Within r2SCAN meta-GGA, ZnMoHf₂ (space group P4/mmm) is found to have a shear modulus of 58.8 GPa, a Young's modulus of 155 GPa, a Poisson ratio of 0.32, a density of 12 g/cm³, a hydrostatic bulk modulus of 144 GPa and a universal anisotropy index of 0.68.